Hf₄C₃ (C2/m, #12), element: O
functional: r²SCAN+rVV10
average binding energy per O atom in the voids: 5.72 eV
volume expansion upon O insertion: -1.1 %
E_hull of the O-filled phase (that phase excluded from the hull): 21 meV atom⁻¹